PbSbO3 in Pm-3m was studied in DFT-LDA, where its DOS within ~0.2 eV of EF equals 0.152 states/eV per atom.